ordered Sc0.625Al0.375N (R-3m, #166), As at the N position (site 3 of 4), dopant: As, 12.5% by DFT-HSE06 -> calculated electronic gap between occupied and empty levels 0.000 eV
HgP2 (Pna21, #33), Cd at the Hg position, dopant: Cd, 12.5% by DFT-r2SCAN -> calculated largest energy gap near the Fermi level 1.459 eV, calculated electronic gap between occupied and empty levels 1.459 eV
PtRh8, (110) slab, film thickness ~11 Å, {100}-oriented with respect to the parent cubic axes, Co in place of the outermost Rh by DFT-PBEsol -> average nearest-neighbor distance 2.540 Å, thickness between the outermost atoms 9.060 Å, nearest-neighbor distance between a substituted site and the rest of the film 2.483 Å
Fe2P2O7 (P21/c, #14) by DFT-PBEsol -> magnetic moment 0.73 Bohr magnetons per atom
Pt2VS4Te2 (C2/m, #12), two-dimensional crystal, 2L by MS0 (remark: doubtful: the cells may differ in a second way, such as a distortion that only some of them made, so their differences needn't come from the stated change) -> work function 4.97 eV
WMoSe2Te2 (P-3m1), Br substituting for Te (site 2 of 2), 1 in 16 by r2SCAN+D3(BJ) -> substitution energy E_sub 0.03 eV
Yb2La2Se5S (Cm, #8) by MACE-MPA-0 (machine-learned potential) (remark: doubtful: it relaxed to a cell whose proportions differ from the given one's by over 8%) -> atomic volume 28.4 Å3/atom
LuLi2Ag3 (P-3m1) by r2SCAN+D3(BJ)+SOC (remark: doubtful: it includes the strain energy of another functional's geometry) -> LuAg5–LuLi5 mixing energy (C2/m endmembers as reference) -139.9 meV/atom